* low-density amorphous InGaZnO₄ (5.24 g/cm³), In atom (bonded to 5 O; 3.80 Å from the defect) at an O vacancy (charge 0; the missing O was bonded to 2 In, 1 Ga and 1 Zn; nearest metals Ga at 1.6 Å, Zn at 1.7 Å, In at 2.5 Å, In at 3.2 Å and Ga at 3.8 Å): LAK on r2SCAN geometries (remark: such values missed their lab check, which had only other elements; a learned potential made the glass) quadrupole coupling C_Q of ¹¹⁵In 216 MHz